First-principles data

a-InGaZnO4 (6.9 OH/nm²), O atom (bonded to Mo, and to Zn of the surface) of intact adsorbed MoO2Cl2, 0.86 nm⁻² coverage; PBEsol ΔSCF on r2SCAN+rVV10 geometries (remark: not checked against measurements; one small patch, and a learned potential made the glass; the surface is metastable, as it has a lower form; partly dissociated, with a bond stretched by over 18%; at best metastable, as a reacted form is lower; a bond of the surface opens); O 1s core-level shift with respect to Mo-bound O in gaseous MoO2Cl2 -2.63 eV
monoclinic HfO2 (#14), Ir dopant on a Hf site, charge -3, atom: O with 2 Hf at 1.98 to 2.10 Å and 1 Ir at 2.01 Å, 2.0 Å from the defect; PBEsol ΔSCF on r2SCAN geometries (remark: such values missed their lab check); O 1s XPS chemical shift vs. the equivalent site in the defect-free crystal -0.57 eV; O 1s core-level binding energy shift relative to the average over O sites in the perfect crystal -0.81 eV
amorphous mixed oxide of indium, gallium and zinc in the atomic proportions 1:3:2, O atom (neighbours Ga at 1.85 Å (which has 4 O), Zn at 1.90 Å (4 O), Ga at 2.09 Å (5 O); 3.48 Å from the defect) at an O vacancy (charge +2; the missing O was bonded to 3 Ga; nearest metals Ga at 1.7 Å, Ga at 1.9 Å, Zn at 3.1 Å, Zn at 3.3 Å and Ga at 3.4 Å); r2SCAN ΔSCF (remark: not checked against measurements; a learned potential made the glass; includes a lasting rearrangement of the glass; without the cell's charged background, about 0.2 eV higher per unit of positive charge); O 1s core-level shift (CLS) from the mean O binding energy in the pristine film -0.53 eV
distorted cubic TaN(100) without adsorbates, O atom (in C5H7O; bonded to C, and to Ta of the surface) of reacted acetylacetone (enol) (split into C5H7O (on Ta) and OH (on Ta)), 0.65 nm⁻² coverage; PBEsol ΔSCF on r2SCAN+rVV10 geometries (remark: not checked against measurements; the thin slab distorts; the surface is metastable, as it has a lower form; the slab is probably too thin, so it may be 0.4 eV off; other products may be lower); core-level O 1s binding-energy shift (relative to O bonded to C in gaseous Hacac, after adding the adsorbate-free surface's work function) -2.19 eV